Relaxed structures from a DFT study of a free-standing (101) film of 6 cation layers cut from tetragonal (P42/nmc) Hf0.5Zr0.5O2; indexed on a 3.6 × 3.6 × 5.2 Å cell, Hf and Zr in alternate planes, bare, doped with 1 Be for Hf and 1 O vacancy per 45 Å² cell

They can include metastable forms, forms that only their symmetry keeps from distorting, and reference structures, such as a clean host or a free molecule. Many lattices were held, and may come from another functional. Learned potentials proposed many of the starting structures, and made any amorphous part.

A film (1 Be, 11 Hf, 47 O and 12 Zr atoms), relaxed in r2SCAN+rVV10:
71
Lattice="7.1594 0 0 3.5797 6.2971 0 0 0 30.7" pbc="T T F"
O 3.576 0.165 7.004
O 7.166 0.165 7.013
O 5.339 3.658 7.202
O 8.925 3.66 7.202
Hf 3.555 4.578 7.837
Hf 7.136 4.581 7.837
Zr 1.733 1.338 7.918
Zr 5.317 1.348 7.919
O 3.542 2.242 8.507
O 7.121 2.256 8.495
O 5.364 5.759 8.748
O 8.933 5.764 8.74
O 3.564 4.368 9.897
O 7.148 4.37 9.904
O 1.745 1.602 10.151
O 5.342 1.605 10.151
Hf 3.541 2.481 10.741
Hf 7.123 2.491 10.747
Zr 5.34 5.608 10.804
Zr 8.909 5.606 10.793
O 3.545 0.207 11.364
O 7.122 0.173 11.399
O 5.358 3.709 11.637
O 8.939 3.707 11.631
O 3.572 2.293 12.823
O 7.17 2.285 12.822
O 8.886 5.849 13.123
O 5.355 5.87 13.141
Hf 3.548 0.446 13.73
Hf 7.106 0.409 13.689
Zr 5.306 3.563 13.717
Zr 8.906 3.57 13.707
O 3.527 4.457 14.254
O 7.108 4.375 14.365
O 1.836 1.703 14.609
O 5.367 1.679 14.571
O 7.173 0.251 15.746
O 3.677 0.207 15.779
O 5.236 3.815 16.061
O 8.946 3.875 16.122
Zr 5.307 1.529 16.65
Hf 7.051 4.615 16.633
Zr 1.693 1.572 16.652
Hf 3.518 4.744 16.713
O 7.08 2.468 17.061
O 3.513 2.291 17.373
O 5.401 5.936 17.465
O 9.148 6.07 17.668
O 7.283 4.508 18.721
O 3.702 4.46 18.765
O 1.547 1.814 18.988
O 5.402 1.947 19.204
Zr 5.275 5.834 19.504
Hf 3.412 2.532 19.575
Zr 8.864 5.8 19.724
Hf 7.094 2.797 19.858
O 3.44 0.457 19.982
O 7.204 0.259 20.478
O 9.109 3.87 20.614
O 5.676 4.312 20.776
O 3.721 2.498 21.706
O 6.948 2.476 21.824
O 8.669 6.165 21.773
Be 2.836 3.79 21.918
Hf 6.915 0.57 22.571
Zr 5.501 3.652 22.733
O 3.636 4.768 22.828
Zr 3.635 0.608 22.91
O 1.665 0.935 22.993
O 6.7 5 23.486
O 5.353 1.604 23.696

A film (1 Be, 11 Hf, 47 O and 12 Zr atoms), relaxed in r2SCAN+rVV10:
71
Lattice="7.1594 0 0 3.5797 6.2971 0 0 0 30.5" pbc="T T F"
O 3.549 0.217 6.977
O 7.131 0.216 6.982
O 5.358 3.711 7.172
O 8.942 3.71 7.174
Hf 3.569 4.63 7.808
Hf 7.148 4.631 7.81
Zr 1.798 1.393 7.891
Zr 5.378 1.393 7.889
O 3.578 2.297 8.477
O 7.155 2.304 8.468
O 5.352 5.811 8.717
O 8.924 5.813 8.716
O 3.561 4.422 9.871
O 7.144 4.42 9.877
O 1.781 1.655 10.119
O 5.369 1.651 10.123
Hf 3.577 2.536 10.714
Hf 7.155 2.537 10.713
Zr 5.361 5.651 10.773
Zr 8.942 5.657 10.773
O 3.569 0.248 11.346
O 7.154 0.237 11.365
O 5.348 3.756 11.607
O 8.94 3.753 11.603
O 3.57 2.341 12.803
O 7.142 2.344 12.791
O 5.368 5.899 13.108
O 8.932 5.906 13.093
Hf 3.571 0.479 13.674
Hf 7.151 0.476 13.682
Zr 5.361 3.609 13.697
Zr 8.938 3.602 13.677
O 3.559 4.481 14.268
O 7.16 4.456 14.311
O 1.758 1.732 14.555
O 5.372 1.719 14.556
O 3.558 0.299 15.72
O 7.158 0.288 15.755
O 5.344 3.879 16.018
O 8.954 3.843 16.057
Zr 1.775 1.604 16.638
Zr 5.351 1.56 16.623
Hf 3.566 4.717 16.612
Hf 7.161 4.72 16.618
O 7.112 2.455 17.204
O 3.591 2.415 17.267
O 5.41 5.961 17.462
O 8.887 6 17.491
O 7.254 4.531 18.727
O 3.521 4.585 18.658
O 1.737 1.848 18.957
O 5.377 1.733 19.12
Zr 5.315 5.811 19.471
Hf 3.531 2.697 19.648
Zr 8.866 5.799 19.606
Hf 7.129 2.679 19.654
O 3.4 0.313 20.303
O 7.264 0.325 20.377
O 5.33 4.027 20.434
O 9.133 3.91 20.559
O 3.77 2.404 21.62
O 6.968 2.519 21.628
O 8.874 5.964 21.807
Be 9.557 4.553 21.925
Hf 7.018 0.702 22.536
Zr 5.359 3.573 22.53
Zr 3.598 0.615 22.62
O 3.683 4.849 22.748
O 6.62 4.983 23.029
O 1.703 1.036 23.125
O 5.387 1.621 23.523

A film (1 Be, 11 Hf, 47 O and 12 Zr atoms), relaxed in r2SCAN+rVV10:
71
Lattice="7.1594 0 0 3.5797 6.2971 0 0 0 30.5" pbc="T T F"
O 3.575 0.214 6.981
O 7.156 0.213 6.984
O 5.372 3.706 7.176
O 8.955 3.708 7.174
Hf 3.583 4.626 7.811
Hf 7.163 4.627 7.812
Zr 1.803 1.387 7.891
Zr 5.382 1.39 7.894
O 3.585 2.295 8.479
O 7.168 2.299 8.471
O 5.371 5.808 8.718
O 8.946 5.808 8.719
O 3.581 4.418 9.874
O 7.16 4.416 9.878
O 1.792 1.647 10.126
O 5.379 1.651 10.122
Hf 3.585 2.532 10.718
Hf 7.167 2.534 10.716
Zr 8.953 5.648 10.774
Zr 5.372 5.654 10.775
O 3.585 0.243 11.35
O 7.16 0.234 11.366
O 5.366 3.749 11.605
O 8.955 3.752 11.61
O 3.58 2.337 12.805
O 7.165 2.34 12.795
O 5.377 5.902 13.097
O 8.945 5.896 13.11
Hf 3.581 0.474 13.678
Hf 7.161 0.473 13.684
Zr 5.372 3.599 13.679
Zr 8.947 3.605 13.7
O 3.59 4.474 14.275
O 7.149 4.456 14.309
O 1.777 1.716 14.559
O 5.388 1.728 14.559
O 3.591 0.295 15.724
O 7.151 0.285 15.756
O 8.959 3.875 16.022
O 5.358 3.84 16.058
Zr 1.798 1.556 16.626
Zr 5.374 1.599 16.641
Hf 3.582 4.712 16.608
Hf 7.146 4.718 16.627
O 7.195 2.444 17.217
O 3.558 2.419 17.261
O 5.422 5.997 17.493
O 8.898 5.957 17.464
O 7.053 4.524 18.73
O 3.632 4.587 18.657
O 5.401 1.842 18.962
O 1.784 1.727 19.123
Zr 8.997 5.809 19.474
Hf 3.615 2.711 19.642
Zr 5.438 5.793 19.61
Hf 7.18 2.664 19.66
O 3.756 0.282 20.35
O 7.05 0.33 20.357
O 8.981 4.023 20.431
O 5.18 3.908 20.56
O 3.383 2.405 21.607
O 7.344 2.514 21.635
O 5.424 5.956 21.812
Be 4.751 4.544 21.928
Zr 8.951 3.575 22.531
Hf 3.528 0.607 22.562
Zr 7.268 0.704 22.584
O 3.467 4.832 22.756
O 7.694 4.989 23.02
O 5.421 1.042 23.119
O 1.815 1.613 23.519

A film (1 Be, 11 Hf, 47 O and 12 Zr atoms), relaxed in r2SCAN+rVV10:
71
Lattice="7.1594 0 0 3.5797 6.2971 0 0 0 30.8" pbc="T T F"
O 7.655 5.975 6.982
O 7.168 0.246 7.063
O 5.156 3.493 7.2
O 8.948 3.472 7.596
Zr 5.228 1.087 7.84
Hf 6.918 4.358 7.945
Hf 3.564 4.613 7.991
Zr 1.467 1.417 8.166
O 6.858 2.301 8.728
O 5.366 5.686 8.664
O 3.511 1.627 8.783
O 9.402 5.882 9.118
O 3.999 3.977 9.891
O 7.174 4.52 9.956
O 1.481 1.435 10.269
Zr 5.243 5.516 10.836
O 5.329 1.564 10.896
Hf 3.347 2.305 10.897
Hf 7.037 2.644 10.992
Zr 8.72 5.722 11.084
O 3.285 0.27 11.639
O 8.933 3.685 11.591
O 3.537 5.895 11.785
O 5.832 3.959 12.06
O 7.587 1.983 12.87
O 3.596 2.519 12.935
O 8.663 5.753 13.262
Zr 8.84 3.533 13.783
Hf 6.931 0.324 13.888
O 5.348 5.885 13.858
Hf 3.489 0.648 13.984
Zr 5.155 3.737 14.061
O 5.369 1.711 14.589
O 3.307 4.574 14.61
O 7.131 3.921 14.75
O 2.258 1.978 15.03
O 4.019 0.001 15.86
O 7.193 0.525 15.912
O 5.1 3.786 16.241
Zr 5.274 1.544 16.792
O 8.939 3.907 16.805
Hf 6.957 4.625 16.876
Hf 3.49 4.963 16.94
Zr 1.586 1.777 17.008
O 6.906 2.591 17.542
O 5.408 6.031 17.554
O 3.547 1.949 17.723
O 9.436 6.286 18.012
O 3.965 4.351 18.834
O 7.257 4.787 18.944
O 1.526 1.883 19.214
O 5.352 1.919 19.716
Zr 5.259 5.893 19.681
Hf 3.394 2.621 19.836
Hf 7.05 2.96 20.018
Zr 8.771 6.037 20.045
O 3.291 0.554 20.567
O 7.236 0.221 20.706
O 9.167 4.027 20.718
O 5.676 4.365 20.932
O 3.689 2.686 21.936
O 7.036 2.567 21.959
Be 2.851 4.016 22.098
O 8.757 6.165 22.067
Hf 6.966 0.695 22.803
Zr 5.524 3.741 22.913
Zr 3.594 0.752 22.981
O 3.715 4.909 23.042
O 1.669 1.094 23.361
O 6.7 5.128 23.581
O 5.368 1.742 23.818

A film (1 Be, 11 Hf, 47 O and 12 Zr atoms), relaxed in r2SCAN+rVV10:
71
Lattice="7.1594 0 0 3.5797 6.2971 0 0 0 30.2" pbc="T T F"
O 3.512 0.246 6.998
O 7.151 0.251 7.008
O 5.339 3.734 7.196
O 8.922 3.754 7.19
Hf 3.546 4.659 7.832
Hf 7.134 4.663 7.83
Zr 1.764 1.39 7.908
Zr 5.35 1.453 7.917
O 3.551 2.328 8.494
O 7.134 2.339 8.494
O 8.912 5.856 8.722
O 5.34 5.83 8.757
O 3.539 4.45 9.893
O 7.143 4.455 9.898
O 1.758 1.678 10.146
O 5.345 1.689 10.138
Hf 3.546 2.566 10.727
Hf 7.135 2.572 10.737
Zr 5.342 5.687 10.822
Zr 8.909 5.684 10.774
O 3.553 0.285 11.377
O 7.115 0.265 11.378
O 5.352 3.783 11.633
O 8.925 3.784 11.619
O 3.552 2.383 12.812
O 7.176 2.363 12.822
O 8.897 5.907 13.107
O 5.339 5.971 13.134
Hf 3.568 0.525 13.726
Hf 7.088 0.497 13.673
Zr 5.29 3.597 13.728
Zr 8.904 3.648 13.687
O 3.523 4.53 14.296
O 7.093 4.47 14.309
O 5.337 1.749 14.565
O 1.861 1.768 14.606
O 7.069 0.373 15.727
O 3.789 0.25 15.794
O 5.246 3.837 16.033
O 8.906 3.952 16.105
Zr 1.7 1.687 16.628
Hf 6.999 4.685 16.552
Hf 3.522 4.83 16.626
Zr 5.323 1.484 16.791
O 7.098 2.527 17.208
O 3.499 2.348 17.33
O 5.347 6.059 17.317
O 9.33 6.061 17.855
O 6.988 4.68 18.58
O 3.883 4.496 18.675
O 1.652 1.814 18.952
O 5.332 2.08 19.077
Be 9.812 5.469 19.312
Zr 5.436 5.904 19.381
Zr 7.091 2.911 19.509
Hf 3.443 2.644 19.561
O 9.092 4.187 20.131
O 7.223 0.159 20.33
O 3.287 0.581 20.457
O 5.591 4.241 20.68
O 7.467 2.629 21.583
O 3.467 2.748 21.707
O 8.905 6.034 21.925
Zr 8.971 4.099 22.154
Hf 7.09 0.706 22.315
Hf 3.652 0.765 22.412
Zr 5.391 3.829 22.588
O 3.708 4.925 23.032
O 1.784 0.865 23.095
O 7.077 4.849 23.089
O 5.439 1.846 23.202

A film (1 Be, 11 Hf, 47 O and 12 Zr atoms), relaxed in r2SCAN+rVV10:
71
Lattice="7.1594 0 0 3.5797 6.2971 0 0 0 30.2" pbc="T T F"
O 3.624 0.223 7.002
O 7.155 0.225 7.004
O 5.366 3.729 7.192
O 8.946 3.712 7.197
Hf 3.582 4.639 7.83
Hf 7.156 4.637 7.834
Zr 1.766 1.425 7.916
Zr 5.345 1.372 7.91
O 3.57 2.31 8.496
O 7.147 2.311 8.493
O 5.38 5.83 8.724
O 8.96 5.809 8.756
O 3.598 4.431 9.896
O 7.158 4.427 9.896
O 1.78 1.665 10.138
O 5.358 1.656 10.146
Hf 3.572 2.547 10.736
Hf 7.144 2.543 10.728
Zr 5.354 5.661 10.775
Zr 8.945 5.663 10.821
O 3.56 0.245 11.375
O 7.157 0.258 11.38
O 5.375 3.761 11.618
O 8.967 3.759 11.633
O 3.627 2.339 12.822
O 7.161 2.359 12.81
O 5.345 5.882 13.107
O 8.943 5.947 13.133
Hf 3.533 0.474 13.673
Hf 7.173 0.5 13.724
Zr 5.349 3.624 13.687
Zr 8.895 3.573 13.727
O 3.539 4.448 14.306
O 7.129 4.505 14.296
O 1.785 1.725 14.563
O 5.47 1.743 14.605
O 3.517 0.348 15.726
O 0.237 0.226 15.793
O 8.854 3.812 16.031
O 5.353 3.927 16.102
Zr 5.31 1.661 16.626
Hf 3.448 4.661 16.551
Hf 7.129 4.804 16.624
Zr 1.773 1.459 16.789
O 3.548 2.501 17.206
O 7.108 2.325 17.326
O 8.955 6.033 17.314
O 5.778 6.035 17.852
O 3.436 4.654 18.578
O 7.491 4.47 18.672
O 5.262 1.788 18.95
O 1.781 2.053 19.072
Be 6.26 5.442 19.309
Zr 9.045 5.877 19.378
Zr 3.54 2.884 19.505
Hf 7.052 2.618 19.559
O 5.54 4.159 20.128
O 3.671 0.133 20.326
O 6.896 0.553 20.453
O 9.197 4.213 20.676
O 3.914 2.602 21.58
O 7.074 2.72 21.705
O 5.353 6.006 21.922
Zr 5.419 4.071 22.151
Hf 3.537 0.678 22.311
Hf 7.259 0.737 22.408
Zr 8.999 3.801 22.584
O 7.316 4.898 23.027
O 5.391 0.838 23.091
O 3.524 4.822 23.086
O 1.887 1.818 23.198

A film (1 Be, 11 Hf, 47 O and 12 Zr atoms), relaxed in r2SCAN+rVV10:
71
Lattice="7.1594 0 0 3.5797 6.2971 0 0 0 30.2" pbc="T T F"
O 3.577 0.215 7.006
O 7.216 0.214 6.999
O 5.398 3.7 7.194
O 8.976 3.721 7.188
Hf 3.603 4.629 7.829
Hf 7.19 4.624 7.831
Zr 1.82 1.356 7.907
Zr 5.396 1.417 7.916
O 3.606 2.304 8.493
O 7.19 2.298 8.492
O 8.979 5.82 8.721
O 5.392 5.795 8.755
O 3.594 4.421 9.897
O 7.195 4.417 9.893
O 1.821 1.643 10.144
O 5.397 1.654 10.136
Hf 3.605 2.536 10.733
Hf 7.193 2.532 10.727
Zr 8.987 5.649 10.773
Zr 5.394 5.651 10.82
O 3.622 0.233 11.375
O 7.183 0.249 11.377
O 5.384 3.747 11.631
O 8.971 3.749 11.616
O 3.561 2.33 12.819
O 7.186 2.348 12.811
O 5.399 5.934 13.129
O 8.996 5.87 13.106
Hf 3.647 0.465 13.67
Hf 7.169 0.487 13.722
Zr 5.444 3.561 13.726
Zr 8.993 3.612 13.686
O 3.644 4.436 14.304
O 7.212 4.494 14.298
O 1.722 1.728 14.601
O 5.399 1.713 14.562
O 3.669 0.339 15.726
O 6.951 0.213 15.789
O 5.483 3.802 16.032
O 8.993 3.91 16.094
Zr 1.876 1.648 16.625
Hf 3.733 4.653 16.556
Hf 7.217 4.79 16.611
Zr 5.409 1.444 16.788
O 3.633 2.49 17.224
O 7.235 2.307 17.315
O 5.391 6.023 17.317
O 8.587 6.008 17.838
O 3.762 4.638 18.583
O 6.871 4.459 18.657
O 1.933 1.772 18.962
O 5.389 2.019 19.06
Be 8.104 5.422 19.302
Zr 5.317 5.856 19.38
Hf 3.636 2.877 19.498
Zr 7.269 2.6 19.565
O 8.834 4.15 20.127
O 3.531 0.095 20.328
O 0.313 0.504 20.482
O 5.182 4.147 20.651
O 3.284 2.574 21.551
O 7.302 2.689 21.729
O 9.008 5.986 21.944
Zr 8.948 4.049 22.148
Hf 3.663 0.66 22.309
Hf 7.11 0.707 22.428
Zr 5.373 3.771 22.575
O 7.041 4.876 23.019
O 1.82 0.822 23.111
O 3.69 4.793 23.073
O 5.307 1.801 23.201

A film (1 Be, 11 Hf, 47 O and 12 Zr atoms), relaxed in r2SCAN+rVV10:
71
Lattice="7.1594 0 0 3.5797 6.2971 0 0 0 30.6" pbc="T T F"
O 10.256 6.093 7.006
O 3.583 0.365 7.091
O 5.595 3.615 7.223
O 8.962 3.591 7.623
Zr 5.523 1.2 7.869
Hf 3.834 4.476 7.969
Hf 7.187 4.73 8.02
Zr 2.125 1.537 8.19
O 5.384 5.806 8.688
O 7.239 1.745 8.811
O 3.893 2.421 8.756
O 8.509 5.999 9.149
O 6.746 4.093 9.916
O 3.577 4.64 9.981
O 2.111 1.554 10.292
O 5.418 1.685 10.936
Hf 7.402 2.423 10.928
Zr 5.504 5.638 10.853
Hf 3.707 2.766 11.015
Zr 9.195 5.837 11.121
O 8.972 3.804 11.616
O 0.309 0.391 11.664
O 7.209 6.014 11.809
O 4.918 4.08 12.081
O 3.138 2.105 12.895
O 7.17 2.637 12.97
O 9.251 5.868 13.288
Zr 9.059 3.629 13.832
Hf 3.828 0.455 13.893
O 5.402 6.013 13.9
Hf 7.264 0.771 14.041
Zr 5.594 3.866 14.068
O 5.369 1.844 14.567
O 7.442 4.711 14.637
O 3.616 4.06 14.764
O 1.282 2.107 15.132
O 6.646 0.12 15.896
O 3.577 0.682 15.908
O 5.68 3.856 16.241
Zr 5.442 1.686 16.763
O 8.916 4.034 16.9
Hf 3.772 4.72 16.885
Hf 7.223 5.131 16.87
Zr 1.985 1.935 17.204
O 5.315 6.139 17.446
O 3.83 2.727 17.465
O 7.083 2.007 17.999
O 4.776 0.152 18.051
O 6.667 4.498 18.761
O 3.481 5.132 18.881
O 2.21 1.715 19.32
Zr 5.323 5.92 19.59
Hf 6.898 2.861 19.939
Zr 9.082 6.018 19.919
O 5.14 1.807 20.087
Be 3.497 1.828 20.376
O 8.572 4.066 20.523
O 7.359 0.463 20.8
O 3.36 0.21 20.872
O 5.505 4.245 20.938
O 3.335 2.559 21.917
O 7.241 2.612 22.119
O 8.99 5.886 22.158
Zr 8.923 3.86 22.447
Hf 3.612 0.565 22.843
Hf 7.073 0.646 22.824
Zr 5.325 3.666 22.799
O 3.736 4.816 23.351
O 6.974 4.847 23.4
O 1.764 0.95 23.54
O 5.304 1.654 23.594

A film (1 Be, 11 Hf, 47 O and 12 Zr atoms), relaxed in r2SCAN+rVV10:
71
Lattice="7.1594 0 0 3.5797 6.2971 0 0 0 30.6" pbc="T T F"
O 3.663 0.244 7.013
O 7.142 0.243 7.086
O 5.347 3.714 7.237
O 8.963 3.728 7.207
Zr 1.747 1.429 7.944
Hf 3.578 4.63 7.865
Hf 7.162 4.657 7.875
Zr 5.332 1.384 7.957
O 7.17 2.373 8.506
O 3.533 2.299 8.574
O 5.436 5.841 8.735
O 8.914 5.785 8.798
O 3.65 4.449 9.911
O 7.103 4.437 9.975
O 5.385 1.683 10.133
O 1.735 1.61 10.188
Hf 7.147 2.547 10.748
Hf 3.543 2.531 10.776
Zr 5.369 5.664 10.807
Zr 8.921 5.63 10.854
O 7.11 0.235 11.449
O 3.602 0.316 11.352
O 9.01 3.749 11.618
O 5.311 3.698 11.673
O 7.289 2.382 12.831
O 3.424 2.321 12.926
O 5.406 5.93 13.052
O 8.887 5.815 13.188
Hf 7.153 0.47 13.622
Zr 5.346 3.603 13.7
Hf 3.568 0.468 13.789
Zr 8.943 3.483 13.838
O 3.65 4.511 14.298
O 5.415 1.732 14.445
O 7.043 4.451 14.449
O 1.682 1.579 14.807
O 6.968 0.291 15.701
O 3.828 0.325 15.805
O 8.995 3.925 15.95
Be 1.135 1.157 16.349
O 5.272 3.614 16.273
Zr 5.479 1.474 16.567
Hf 7.223 4.735 16.594
Zr 3.573 4.773 16.581
O 7.348 2.216 17.197
O 5.292 6.122 17.285
O 8.974 5.863 17.56
O 3.681 4.338 18.572
O 5.143 1.879 18.682
O 7.113 4.507 18.66
O 1.87 1.843 19.167
Hf 7.083 2.529 19.347
Zr 5.296 5.83 19.381
Zr 8.875 5.759 19.607
O 7.057 0.413 19.718
Hf 3.583 2.687 19.761
O 3.528 0.331 20.228
O 5.389 3.852 20.43
O 9.233 4.043 20.603
O 7.325 2.457 21.436
O 5.16 6.039 21.729
O 3.709 2.455 21.802
O 5.397 0.079 21.853
Hf 3.358 0.47 22.325
Zr 5.348 3.778 22.505
Hf 7.099 0.87 22.614
Zr 9.034 3.671 22.596
O 7.199 4.777 23.025
O 3.543 4.634 23.265
O 1.849 1.725 23.38
O 5.882 2.156 23.587

A film (1 Be, 11 Hf, 47 O and 12 Zr atoms), relaxed in r2SCAN+rVV10:
71
Lattice="7.1594 0 0 3.5797 6.2971 0 0 0 30.6" pbc="T T F"
O 7.092 0.863 6.989
O 8.888 4.128 7.006
O 3.661 0.485 7.283
O 5.455 3.701 7.264
Zr 5.432 1.636 7.881
Hf 7.191 4.769 7.885
Zr 1.742 1.448 7.969
Hf 3.496 4.636 7.99
O 3.333 2.726 8.536
O 5.126 5.861 8.606
O 7.406 2.679 8.748
O 9.224 5.891 8.838
O 5.283 1.934 9.946
O 7.083 4.89 9.938
O 1.989 1.447 10.237
O 3.753 4.54 10.246
Hf 7.141 2.596 10.772
Hf 3.581 2.561 10.891
Zr 5.375 5.718 10.853
Zr 9.006 5.658 10.859
O 7.008 0.619 11.36
O 8.809 3.682 11.435
O 3.954 0.456 11.748
O 5.68 3.756 11.804
O 5.321 6.16 12.883
O 3.456 2.606 12.954
O 7.306 2.484 13.082
O 9.482 5.429 13.142
Be 6.258 3.672 13.219
Hf 7.192 0.547 13.703
Zr 8.98 3.548 13.719
Zr 3.545 0.56 13.805
O 6.974 4.635 14.209
O 5.363 1.317 14.571
O 1.988 1.657 14.72
O 3.996 6.087 15.551
O 9.016 4.167 15.761
O 3.591 0.174 16.048
O 5.128 3.641 16.058
Hf 6.976 4.426 16.41
Zr 5.175 1.579 16.604
O 7.163 2.297 16.616
Zr 1.69 1.162 16.691
Hf 3.508 4.601 16.869
O 3.284 2.433 17.316
O 5.365 5.618 17.665
O 9.435 6.173 17.688
O 7.586 4.201 18.444
O 5.326 2.242 18.827
O 1.473 1.615 18.934
O 3.57 4.45 19.023
Hf 3.351 2.434 19.477
Zr 8.796 5.535 19.539
O 3.511 0.326 19.664
Hf 7.032 2.665 19.75
Zr 5.125 5.847 19.711
O 6.845 0.453 20.313
O 8.926 3.636 20.583
O 5.835 4.18 20.699
O 3.983 2.3 21.444
O 1.715 0.231 21.837
O 8.62 5.885 21.829
O 7.151 2.456 21.911
Hf 6.814 0.452 22.378
Zr 5.362 3.571 22.615
Zr 8.729 3.79 22.636
Hf 3.458 0.796 22.705
O 3.567 4.741 22.972
O 6.956 4.675 23.394
O 5.363 1.596 23.496
O 2.328 2.199 23.611
